Computed values

With vdW-DF-C09, we obtain for Al3CuAuNiZr3 (P-6) a density of states within about 0.2 eV of the Fermi level of 0.481 states/eV per atom.